According to HSE06-D3(BJ)//r2SCAN+rVV10, the etch reaction ZnF2(s) + 2 CH3CN(g) → ZnF2(CH3CN)2(g) of ZnF₂ bulk phase (P42/mnm) (remark: only r2SCAN+rVV10 has a lab check's verdict) has an energy change of the overall reaction per etched atom of 1.50 eV.
According to RPBE on r2SCAN geometries, vacancy-assisted beryllium migration in MoSi₂ (I4/mmm) (on Si's site, paired with a vacancy of Si) (remark: not checked against measurements; activation energies built on it missed their lab check) has a migration energy in the (001) plane of 0.51 eV, an upper bound on the migration barrier for three-dimensional diffusion of 1.48 eV and a highest transition-state energy among the impurity hops, referenced to the ground-state impurity–vacancy complex of 0.51 eV.
According to HISS, a vacancy of Hf in HfZrO4 (Pc) (net spin 1 μB at charge -3 and 0 μB at charge -4) (remark: one charge is never the lowest (negative U); such values missed their lab check) has a Franck–Condon relaxation energy in charge state -3 after a vertical transition from charge state -4 of 1.74 eV, a Huang–Rhys factor in charge state -3, starting from the geometry of charge state -4 of 48, an effective phonon energy ħΩ in charge state -3, along the -3/-4 configuration coordinate of 33 meV, a Franck–Condon relaxation energy in charge state -4 after a vertical transition from charge state -3 of 1.82 eV, a Huang–Rhys factor in charge state -4, starting from the geometry of charge state -3 of 48 and an effective phonon energy ħΩ in charge state -4, along the -3/-4 configuration coordinate of 35 meV.
At the r2SCAN meta-GGA level, an O atom (neighbours In at 2.08 Å (which has 6 O), In at 2.10 Å (5 O), In at 2.23 Å (3 O); 2.43 Å from the defect) at an O vacancy with one H 3.1 Å away (charge -1; as H on metal; the missing O was bonded to 3 In; the metals nearest to the vacant site are In at 1.5 Å, In at 2.1 Å, In at 2.4 Å, Zn at 2.4 Å and In at 3.6 Å) in amorphous In-Zn-O with In:Zn = 2:1 (remark: such values missed their lab check; a learned potential made the glass; it may ionize in a larger cell; metals trap two of the electrons, and in HSE06 such forms are almost never as stable as charge +1; includes a lasting rearrangement of the glass) shows an electric quadrupole coupling constant C_Q of the O-17 nucleus of 5.22 MHz and a quadrupole asymmetry parameter η of 0.29.
According to HSE06 hybrid DFT, a hafnium substitutional on yttrium adjacent to an yttrium vacancy defect in cubic O₃Y₂ (Ia3̄) (charge -1, spin 1/2, on the Y site with 6 O at a mean 2.28 Å and the Y site with 6 O at a mean 2.28 Å, about C1 symmetry, nucleus: O with 4 Y at 2.26 to 2.33 Å, 2.79 Å from the atom with the most spin) (remark: this charge is never the stable one) has an isotropic hyperfine parameter a for ¹⁷O of -6.23 MHz, an anisotropic ¹⁷O hyperfine coupling constant b (A∥ = a + 2b) of -7.20 MHz, a C_Q(¹⁷O) of -1.26 MHz, a η of 0.27, a net unpaired spin inside the atomic Voronoi polyhedron of 0.040 electrons and a s contribution to the site's PAW-sphere spin magnetisation of 0.001 electrons.
At the DFT (PBEsol) level, the band of the O-H stretch of weakly hydrogen-bonded OH bonded to Ga and Si (one mode per cell) at the reacting site before the step Ga-O-H* + HfCl4 → Ga-O-HfCl3* + HCl (earlier: GaMe3 binds at O-H and loses Me as CH4, then H2O replaces the grafted group's Me with OH, releasing CH4 (twice)) on α-cristobalite SiO₂(101) with a single-silanol density of 4.9 nm⁻² (1.6 nm² cell) (remark: another conformer than in r2SCAN+rVV10) shows an average bond length for the stretching mode of 1.004 Å.
At the RPBE on r2SCAN geometries level, dissolved Zr in MoN (Pnma) (rich limits set by the pure elements or spontaneous vacancies, ignoring other compounds) (remark: the same calculation in r2SCAN missed its lab check; the perfect host can distort, which makes this less sure; this route is in doubt) shows an equilibrium E_a for Mo-vacancy-assisted diffusion from the ground-state site, Mo-rich of 3.10 eV and an activation energy for Mo-vacancy-mediated diffusion at equilibrium under N-rich conditions, referenced to the most stable site of 2.66 eV.
At the DD-PBE0 on HSE06 geometries level, a tin substitutional on indium adjacent to a phosphorus vacancy defect in cubic InP (F4̄3m) (charge +1, spin 1/2, about Cs symmetry, nucleus: In with 3 P at 2.55 to 2.58 Å, with the most spin, mean of 2 alike) (remark: this charge is never the stable one) shows a net unpaired spin inside the atomic Voronoi polyhedron of 0.167 electrons.
At the HSE06 + one-dimensional multiphonon theory level, a nitrogen substitutional on oxygen adjacent to an oxygen vacancy defect in cubic In₂O₃ (net spin 1 μB at charge +2 and 0 μB at charge +1, in a metastable form at charge +1) (remark: one charge is never the lowest (negative U); the host also self-traps holes; from an extrapolated curve; the repulsion is overstated; depends on where the coupling is taken; such values missed their lab check badly, and real capture can be far faster) shows a hole capture cross-section σ_p at room temperature via direct multiphonon emission, defect charge q = +1 before capture of 4e-20 cm², a hole capture cross-section σ_p at 150 K via direct multiphonon emission, defect charge q = +1 before capture of 7.6e-22 cm², a hole capture cross-section σ_p at 450 K via direct multiphonon emission, defect charge q = +1 before capture of 2.5e-19 cm², a direct multiphonon rate coefficient for hole capture at room temperature into the defect with initial charge q = +1 of 2.1e-13 cm³/s and a local Arrhenius activation energy of the cross-section for capturing a hole at charge +1, near 300 K of 0.13 eV.
According to r2SCAN meta-GGA, a Si dangling bond (backed by two Si and one O) with added S near the interface of HfO2/SiO2 on Si(001) (0.6 Å into the Si from interface 1, the upper (001) face of Si against SiO2) (remark: one site in one model; one charge is only metastable; a lower structure may be missing; the passivant also bonds to other atoms; a nearby site is lower; a lower state of another sort isn't counted; its rebonding leaves an atom further out short of a bond; the same calculation in HSE06 missed its lab check) has a thermodynamic transition level ε(+1/0) relative to the Si valence band maximum of -0.75 eV.
At the rev-vdW-DF2 level, an ordered monolayer of the phosphonic acid C18H39O3P (R-PO(OH)2 → RPO3H* + H*, R = octadecyl, H* on a surface anion) on bare rutile GeO2(110) (3.74 molecules per nm², 2 per cell) (remark: this kind of calculation missed its lab check; sensitive to the slab's thickness; such changes were mostly too negative; protons moved, so the layer isn't quite the equation's product) shows a WF shift vs. uncoated substrate (flat-band vacuum-level step) of -2.44 eV.
At the DD-PBE0 on HSE06 geometries level, a gallium substitutional on zirconium adjacent to an oxygen vacancy defect in monoclinic O₂Zr (charge -2, spin 1/2, on the O site with 3 Zr at a mean 2.09 Å, about C1 symmetry, nucleus: Ga with 2 O at 1.93 to 2.14 Å, part of the defect, 2.99 Å from the atom with the most spin) shows a ⁶⁹Ga quadrupole coupling constant of -49.9 MHz and a net unpaired spin inside the atomic Voronoi polyhedron of 0.059 electrons.
According to PBEsol at r2SCAN's lattice, B on Al's site next to Ca on Al's site in wurtzite AlN (P63mc) (charge 0, Cs symmetry) has a minimum B-N bond distance at the defect site of 1.446 Å.
According to optB88-vdW//rev-vdW-DF2, *CHCHCCH → *C₂H₂ + *CHC on the Al-terminated (100) facet of NiAl (remark: the same calculation in rev-vdW-DF2 missed its lab check) has an energy barrier for the surface reaction from the adsorbed initial state of 1.65 eV.
According to r2SCAN meta-GGA, an H atom (of a hydroxyl; nearest O at 0.971 and 2.42 Å; its O has Zn at 1.94 Å (which has 4 O), Zn at 2.04 Å (4 O), Zn at 2.14 Å (4 O)) at an O vacancy holding two H (charge +2; as one H on metal and a hydroxyl; the missing O was bonded to 1 Ga and 3 Zn; nearest metals Ga at 1.7 Å, Zn at 2.1 Å, Zn at 2.3 Å, Zn at 2.9 Å and Ga at 3.4 Å) in amorphous Ga-Zn-O with Ga:Zn = 1:2 (remark: such values missed their lab check, which had only other elements; a learned potential made the glass) has a ²H quadrupole coupling C_Q (eQV_zz/h) of 0.281 MHz and a quadrupole asymmetry parameter η of 0.06.
According to optB88-vdW//rev-vdW-DF2, cyclo[CHCHCHCHCHCHCHCH](ads) → cyclo[CCHCHCHCHCHCHCH](ads) + H(ads) on Al/Cu-terminated CuAl(001) (η2 phase, axes b < c < a) (remark: the same calculation in rev-vdW-DF2 missed its lab check; a much lower path may exist) has an energy barrier for the surface reaction from the adsorbed initial state of 1.87 eV and a transition-state level on the energy profile, with the gas-phase reactant as zero of -0.72 eV.
At the optB88-vdW//rev-vdW-DF2 level, AlH(CH3)2 adsorbed on Al/Rh-terminated RhAl(110) precovered with 15.8 Al per nm² (1.01 nm² cell) (remark: the same calculation in rev-vdW-DF2 missed its lab check on clean surfaces) shows an adsorbate binding energy (negative = attractive) of -1.56 eV.
At the r2SCAN on r2SCAN+rVV10 geometries level, a surface Rh atom (bonded to 9 Rh, and to Ru of the adsorbate; level with the adsorbate-free surface's top heavy atom; one of 3 alike) beside reacted RuCp2 (split into C5H5Ru (on Rh) and C5H5 (on Rh)) on clean Rh(111) (coverage 1.01 per nm²) (remark: other products may be lower) shows a net Bader charge of the rhodium atom in the ground state of -0.09 e, a Bader charge of Rh with the core hole (hole charge included) of -0.21 e and an initial-state ΔBE(Rh 3d5/2) range across like atoms (max − min) of 0.08 eV.
At the HSE06 on r2SCAN geometries level, an O atom (bonded to 3 Ga; 3.83 Å from the defect) at interstitial H (charge -1; as H on metal; nearest metals Ga at 1.5 Å, Zn at 2.2 Å, Ga at 2.7 Å, Ga at 3.0 Å and Ga at 3.3 Å) in amorphous Ga-Zn oxide (Ga:Zn = 5:1) (remark: such values missed their lab check; a learned potential made the glass; usually not the lowest form at this charge; includes a lasting rearrangement of the glass) shows an electric quadrupole coupling constant C_Q of the O-17 nucleus of 5.68 MHz.
At the r2SCAN+rVV10 level, K on Al's site in GaAlSb2 (P-4m2) (an ordered alloy) shows a nearest-neighbour K–Sb distance, charge state -1 of 3.00 Å, a K off-site displacement, q = -1 of 1.18 Å, a nearest-neighbour K–Sb distance, charge state -2 of 3.05 Å and a K off-site displacement, q = -2 of 1.23 Å.
According to r2SCAN meta-GGA, vacancy-mediated sulfur diffusion on the oxygen sublattice in MgO (Fm3̄m) (path: the lowest for long-range travel, charge 0) (remark: not checked against measurements) has a diffusion barrier of 4.99 eV.
At the r2SCAN ΔSCF on HSE06 geometries level, an In atom (bonded to 4 O at 2.16 to 2.34 Å and 1 Ga at 2.77 Å; 1.9 Å from the defect's centre; 6.3 Å into the amorphous InGaZnO4 from the other interface) at an O vacancy (charge 0; 6.3 Å into the amorphous InGaZnO4 from the interface) in a stack of a-HfO₂-coated a-InGaZnO₄ (remark: atoms' shifts narrowly missed their lab check; one small model of the interface; includes a wider rearrangement of the stack) shows an In 3d core-electron binding energy shift (ΔCEBE), zeroed at the interior average of the amorphous InGaZnO₄ film without the defect of 0.04 eV.
According to r2SCAN+rVV10, the planar-constrained layered hexagonal phase of AlN with 4.17% of the cations replaced by Si and 4.17% of the anions by C (stress-free, one quasi-random Al46Si2C2N46 cell) (remark: not checked against measurements) has a cell length a of 3.284 Å and a unit-cell dimension along the c axis of 4.154 Å.
At the LAK with a full core hole on r2SCAN geometries level, an O atom (neighbours Zn at 1.95 Å (which has 4 O), In at 2.10 Å (5 O), In at 2.20 Å (5 O), In at 2.37 Å (6 O); 1.8 Å from the defect) at an O vacancy (charge +2; the missing O was bonded to 2 In and 2 Zn; nearest metals Zn at 1.8 Å, Zn at 2.0 Å, In at 2.4 Å, In at 2.4 Å and Ga at 3.1 Å) in amorphous In-Ga-Zn-O (In:Ga:Zn = 5:1:3) (remark: such values missed their lab check; a learned potential made the glass; includes a lasting rearrangement of the glass) shows an oxygen K-edge absorption threshold shift ΔE relative to the same atom in the absence of the defect of 0.17 eV and an O K-edge absorption centroid shift relative to the same atom without the defect of 0.04 eV.